Calculated properties

1. (LaxLu1−x)2O3 (x = 0.375) (No. 206), substitutionally disordered alloy: r2SCAN cell volume per atom 15.4 Å³/atom
2. cubic Hf3N4, V_{Hf} center: r²SCAN with HSE06 band edges (2+/4−) level relative to the valence band maximum 0.32 eV, (2+/4−) level's depth below the conduction band minimum 1.63 eV
3. zinc-blende ZnSe (No. 216), Ni_{Zn} center: r²SCAN with HSE06 band edges (remark: further charges may be stable) number of unpaired spins in charge state +1 3, number of unpaired spins in charge state 0 2, number of unpaired spins in charge state -1 1
4. ilmenite-type ZnSnO3, Al_{Sn} center, in the growth that favours it most: r²SCAN with HSE06 band edges (remark: further charges may be stable) formation energy ΔEf with the Fermi level at the center of the bandgap 1.52 eV
5. Y3Mg3RhCuZn (P-6), (11-20) surface, ending in Y over Mg and, on the other side, ending in Y over Y and RhCuZn: r2SCAN averaged surface energy E_surf 1.17 J/m², mean direction-averaged surface stress (tensile positive) 0.6 N/m
6. monoclinic HfO2 (No. 14), Nb_{Hf}-N_{i} associate: HSE06 (remark: Nb_Hf–N_i(-2) can rearrange into a lower defect; Nb_Hf–N_i can rearrange into a lower defect) (0/2−) level relative to the valence band maximum 3.42 eV, (0/2−) level's depth below the conduction band minimum 2.27 eV
7. tetragonal Ba3Sc2Cr2As2O5 (No. 139), neutral V_{As} center, As-rich: r2SCAN formation enthalpy 2.97 eV
8. rutile SnO2, vacancy-assisted diffusion of substitutional hafnium on tin sites, charge state -4: HSE06 (remark: r2SCAN's barrier changed by -0.36 eV from the smaller supercell to the larger, so it may not be converged in the cell's size; r2SCAN's value in the smaller cell, where this and the later corrections are taken, differs from the larger cell's by 0.36 eV; this method missed its lab check) barrier height for migration in the [0 0 1] direction 3.48 eV
9. Cu2HgSiSe2S2 (Fmm2), F on S's site: r²SCAN with HSE06 band edges (+/−) level relative to the valence band maximum 1.09 eV, (+/−) level's depth below the conduction band minimum 0.22 eV
10. (10-11) omega-Ti surface, outermost layer Ti, subsurface Ti and Ti: r2SCAN mean of the two principal surface stresses (tension positive) 2.3 N/m
11. Ge5Si11 (Cm), (100) surface, ending in Ge2Si2 over GeSi3 and GeSi3, from the bulk band edges: HSE06 electron affinity 4.02 eV
12. rhombohedral B6C (No. 166), neutral V_{C} center, C-rich: r2SCAN formation enthalpy 1.59 eV
13. (10-11) hexagonal U2Ti surface (No. 191), outermost layer U, subsurface Ti: r2SCAN surface energy per unit area 2.02 J/m²
14. trigonal Dy2O3 (No. 164), V_{Dy} center, in the growth that favours it most: r²SCAN with HSE06 band edges (remark: further charges may be stable) formation energy ΔEf with the Fermi level at the center of the bandgap 0.38 eV
15. rhombohedral Ba2PdZn (No. 160): r²SCAN+rVV10 strain ε of the layer when freed from the bulk 0.0 %, basal spacing of the crystal 8.36 Å, shortest interlayer contact distance d_min 4.88 Å
16. 21R-SiC, Al_{C} center, site 3a at 0 0 0.27, in the growth that favours it most: r²SCAN with HSE06 band edges (remark: further charges may be stable) formation energy (charge +3, Fermi level at VBM) 4.12 eV, formation energy (charge +2, Fermi level at VBM) 4.97 eV, formation energy (charge +1, Fermi level at VBM) 5.83 eV, formation energy (charge 0, Fermi level at VBM) 7.33 eV, formation energy (charge -1, Fermi level at VBM) 9.69 eV